Simulation summary

## α-quartz SiO2(10-10) with 7.6 vicinal silanols per nm², Si atom (in C5H16NSi, which has no bond to the surface; bonded to N and 3 C) of reacted SiMe3(NMe2) (turned into C5H16NSi (with H from the slab, with no bond to the surface)), coverage 0.76 per nm²
HSE06 ΔSCF on r2SCAN+rVV10 geometries results
remark: its lab check passed, but had no case like this; other products may be lower
core-level Si 2p3/2 binding energy (from the vacuum level of the adsorbate-free surface, calibrated to one measured line): 107.34 eV
core-level Si 2p3/2 binding-energy shift (relative to the substrate's own line): -1.49 eV

## hydroxylated (0001) surface of wurtzite ZnO with 5.6 bridging OH groups per nm², Si atom (bonded to 3 H and Si) of intact adsorbed Si2H6, surface concentration Γ = 0.92 nm⁻²
PBEsol ΔSCF on r2SCAN+rVV10 geometries results
remark: its lab check passed, but had no case like this; the slab has an unscreened polarization field; the slab's own field lowers the top's lines by roughly 0.2 eV against the substrate's; at best metastable, as a reacted form is lower; a bond of the surface opens
core-level Si 2p3/2 binding energy (from the vacuum level of the adsorbate-free surface, calibrated to one measured line): 103.25 eV

## H-terminated Si(111) (one H per top-layer Si atom), surface Si atom (bonded to 3 Si, and to C of the adsorbate; level with the adsorbate-free surface's top heavy atom) beside reacted CH2 (turned into CH3 (with H from the slab, on Si)), surface concentration Γ = 0.87 nm⁻²
HSE06 ΔSCF on r2SCAN+rVV10 geometries results
remark: other products may be lower
core-level Si 2p3/2 binding energy (from the vacuum level of the adsorbate-free surface, calibrated to one measured line): 104.22 eV
core-level Si 2p3/2 binding-energy shift (relative to the substrate's own line): 0.16 eV

## amorphous Si3N4 surface bearing 4.3 F nm⁻² and 4.3 NH nm⁻², surface Si atom (bonded to 4 N, and to N of the adsorbate; 1.5 Å below the adsorbate-free surface's top heavy atom) beside intact adsorbed NH3, surface concentration Γ = 0.86 nm⁻²
r2SCAN ΔSCF on r2SCAN+rVV10 geometries results
remark: its lab check passed, but had no case like this; one small patch, and a learned potential made the glass; the surface is metastable, as it has a lower form
core-level Si 2p3/2 binding energy (from the vacuum level of the adsorbate-free surface, calibrated to one measured line): 107.16 eV
core-level Si 2p3/2 binding-energy shift (relative to the substrate's own line): 0.15 eV
initial-state part of the Si 2p3/2 shift (relative to the substrate's own line): 0.09 eV
final-state (screening) part of the Si 2p3/2 shift (relative to the substrate's own line): 0.06 eV

## clean p(2×2)-reconstructed Si0.5Ge0.5(100) surface with asymmetric dimers, surface Si atom (bonded to Si and 2 Ge, and to Cl of the adsorbate; 0.7 Å below the adsorbate-free surface's top heavy atom) beside intact adsorbed MoO2Cl2, surface concentration Γ = 0.82 nm⁻²
PBEsol ΔSCF on r2SCAN+rVV10 geometries results
remark: its lab check passed, but had no case like this; one random arrangement of the alloy; at best metastable, as a reacted form is lower
core-level Si 2p3/2 binding energy (from the vacuum level of the adsorbate-free surface, calibrated to one measured line): 104.89 eV
core-level Si 2p3/2 binding-energy shift (relative to the substrate's own line): 0.60 eV

## bare monoclinic HfO2(001), Si atom (bonded to 3 C and Cl) of intact adsorbed SiMe3Cl, coverage 0.95 per nm²
PBEsol ΔSCF on r2SCAN+rVV10 geometries results
remark: its lab check passed, but had no case like this; the surface is metastable, as it has a lower form; at best metastable, as a reacted form is lower; a bond of the surface opens
core-level Si 2p3/2 binding energy (from the vacuum level of the adsorbate-free surface, calibrated to one measured line): 107.42 eV

## bare C54-TiSi2(001), surface Si atom (bonded to 4 Ti and 2 Si, and to 2 C and Co of the adsorbate; level with the adsorbate-free surface's top heavy atom) beside intact adsorbed dicobalt hexacarbonyl tert-butylacetylene, coverage 0.64 per nm²
r2SCAN ΔSCF on r2SCAN+rVV10 geometries results
remark: its lab check passed, but had no case like this; the thin slab distorts; the surface is metastable, as it has a lower form; partly dissociated, with a bond stretched by over 18%
core-level Si 2p3/2 binding energy (from the Fermi level, calibrated to one measured line): 99.68 eV
core-level Si 2p3/2 binding-energy shift (relative to the substrate's own line): 0.70 eV
initial-state part of the Si 2p3/2 shift (relative to the substrate's own line): 0.64 eV
final-state (screening) part of the Si 2p3/2 shift (relative to the substrate's own line): 0.06 eV

## bare anatase TiO2(101), Si atom (bonded to O and 3 C) of intact adsorbed SiMe3(OMe), coverage 0.86 per nm²
r2SCAN ΔSCF on r2SCAN+rVV10 geometries results
remark: its lab check passed, but had no case like this
core-level Si 2p3/2 binding energy (from the vacuum level of the adsorbate-free surface, calibrated to one measured line): 106.72 eV